r2SCAN+rVV10 gives K2CsAs (Fm-3m) a computed E_g of 1.6 eV.
DFT-HSE06 predicts that SnHfO3 (R3m) has a computed E_g of 3.7 eV.